Calculated properties

At the r²SCAN level, Ge on Si's site next to a vacancy of C in 4H-SiC (P63mc) (4H polytype, charge -2, on the C site with 4 Si at 1.89 Å and the Si site with 4 C at 1.89 to 1.90 Å) (remark: such values missed their lab check) shows an initial-state C 1s core-level binding energy shift relative to the pristine crystal, averaged over 2 atoms at 2.5 Å from the defect center (lower value of 2 inequivalent site types at that distance) of -0.93 eV, an initial-state chemical shift of the carbon 1s binding energy, referenced to the perfect lattice, for the atom with the higher value of 2 distinct kinds lying 2.5 Å from the centre of the defect of -0.55 eV, an initial-state C 1s core-level binding-energy shift relative to the perfect crystal, averaged over 2 atoms 3.1 Å from the defect center of -0.98 eV, an initial-state C 1s core-level binding-energy shift relative to the perfect crystal, averaged over 2 atoms 3.2 Å from the defect center of -0.43 eV, an initial-state C 1s core-level binding energy shift relative to the pristine crystal for an atom 3.8 Å from the defect center of -0.98 eV and an initial-state C 1s core-level binding energy shift relative to the pristine crystal for an atom 3.9 Å from the defect center of -0.93 eV.